Computed values

[r2SCAN on HSE06 geometries] monoclinic indium gallium zinc oxide (No. 10), complex of interstitial O and a substitutional Sn impurity at the Ga site, row-wise ordering of Ga and Zn, pseudo-C1 defect with charge q = 0 and electron spin S = 1/2 (remark: this charge is never the stable one): N↑ − N↓ summed over all Ga atoms = 0.00 electrons, N↑ − N↓ summed over all In atoms = 0.00 electrons, N↑ − N↓ summed over all O atoms = 1.00 electrons, N↑ − N↓ summed over all Sn atoms = 0.00 electrons, N↑ − N↓ summed over all Zn atoms = 0.00 electrons